First-principles data

1. AgZn2Ga [P4/mmm, No. 123], (110) surface plane, film thickness 9.6 Å: DFT-LDA (remark: doubtful) electronic density of states near the Fermi level (within about 0.2 eV) 0.214 states/eV per atom
2. NbFeIrAl [F-43m, No. 216], neutral Ir_Nb center, 32-atom supercell, referenced to the pure elements: DFT-LDA formation energy 1.2 eV